Cu3 Ga2 Pd4 (P-3m1) was studied in PET-OMat-S (machine-learned potential), where its bulk elastic modulus equals 148 GPa.
Ag5 Pd2 (C2/c) was studied in PBEsol, where its bulk elastic modulus equals 140 GPa.
Within r2SCAN, In at the Cu position in stannite-type Cu2ZnSiTe4 (1-in-8 replacement) (remark: doubtful) is found to have an energy of substitution of 1.50 eV.
Ni at the Au position in Au1 Ca2 Sr1 (P4/mmm) (1-in-8 replacement) was studied in r2SCAN, where its density of states within about 0.4 eV of the Fermi energy equals 0.831 states/eV per atom.
The (11-20) surface plane of C2 Y3 (R-3m) (film 9.0 angstroms in thickness) was studied in LDA, where its density of states within about 0.2 eV of the Fermi energy equals 0.434 states/eV per atom.
B at the C position (site 1 of 3) in Ag2 C1 O3 (P-6) (1-in-6 replacement) was studied in mBEEF (remark: doubtful: the moment doesn't fit the electron count, so bands are partly filled on this k-mesh), where its total magnetic moment per cell equals 0.777 μ_B and its maximum local spin moment equals 0.068 μ_B.
The (101) surface of Cu2ZrF8 (I422) (14.1 Å film) was studied in HSE06, where its surface formation energy equals 0.42 J m-2.
Within PBEsol, N substituting for O (next to 2 In and 1 Sc) in K2ScInO4 (P2/m) (1 in 16) is found to have a total magnetic moment per cell of 1 μ_B and a maximum local spin moment of 0.644 μ_B.
Rh at the Ir position in Ca2 Ir1 La2 (P2/m) (1-in-6 replacement) was studied in v2-sregTM, where its density of states within about 0.4 eV of the Fermi energy equals 0.973 states/eV per atom.
Within HSE06, In1 Ti2 (Cmcm) is found to have a density of states within about 0.2 eV of the Fermi energy of 0.518 states/eV per atom.
Hf2ZrSeTe5 (P3m1) was studied in LDA, where its density of states within about 0.4 eV of the Fermi energy equals 0.290 states/eV per atom.
The (001) surface plane of Mg1 O5 Si2 (Cmcm) (film 9.6 angstroms in thickness) was studied in HSE06, where its ionization potential equals 8.45 eV.
SrAu2Al2 (I4/mmm) was studied in r2SCAN, where its average volume per atom equals 21.5 Å³ per atom.
Within r2SCAN, Pd at the Ag position (site 3 of 3) in Ag2 Cu1 (C2/m) (1-in-24 replacement) is found to have an energy of substitution of -0.27 eV.
Within PBEsol, Ca2Pd6Si (R-3m) is found to have a density of states within about 0.2 eV of the Fermi energy of 0.241 states/eV per atom.
Within r2SCAN, Ca3 Cu1 Pd1 (P2_1/m) is found to have a minimum interatomic distance of 2.379 angstrom.
Within r2SCAN+SOC, a neutral Mo-on-Nb antisite defect in Mo2 Nb1 W5 (I4/mmm) (32-site supercell, all Δμ = 0 relative to the elemental phases) (remark: doubtful: it includes the strain energy of another functional's geometry) is found to have a formation energy of 0.23 eV.
A sheet of BiSb3Te6 (Pm) (2 layers) was studied in r2SCAN+D3(BJ) (remark: doubtful), where its cleaving energy equals 0.28 J m-2.
Sn at the Sb position in ordered Cs0.5Rb0.5CdSb (P-3m1) (1-in-8 replacement) was studied in r2SCAN, where its lattice constant a equals 4.866 angstrom, its cell length c equals 11.49 angstrom, its average nearest-neighbor distance at the 3-coordinate dopant site equals 2.785 angstrom and its relative change in volume per atom equals 0.301 %.
A slab cut parallel to the (110) plane of ordered SrMg0.5Zn0.5 (~8 Å thick, outermost Mg replaced by Ga) was studied in HSE06, where its calculated energy gap equals 0.00 eV.
S substituting for Br in VBr2I (Cmcm) (1 in 16) was studied in r2SCAN+D3(BJ) (remark: doubtful: the cells may be in different spin or electronic states, so their differences needn't come from the stated change), where its lattice constant a equals 11.29 angstrom, its b lattice parameter equals 6.918 angstrom, its cell length c equals 6.257 angstrom and its relative change in volume per atom equals -0.572 %.
Ga at the Mg position (site 3 of 3) in Ag6 Al1 Mg5 (C2/m) (1-in-10 replacement) was studied in r2SCAN, where its lattice constant a equals 8.046 angstrom, its b lattice parameter equals 13.74 angstrom, its cell length c equals 4.590 angstrom, its average nearest-neighbor distance at the 14-coordinate dopant site equals 3.016 angstrom and its relative change in volume per atom equals -0.977 %.
A slab cut parallel to the (110) plane of ordered MgZr0.5Ti0.5 (~8 Å thick, outermost Mg replaced by Ag) was studied in PBEsol (remark: doubtful: the cells may be in different spin or electronic states, so their differences needn't come from the stated change), where its density of states within about 0.2 eV of the Fermi energy equals 1.093 states/eV per atom.
The (100) surface of Ag2HgSiSe4 (I-42m) (8.8 Å film) was studied in HSE06, where its ionization potential equals 6.10 eV.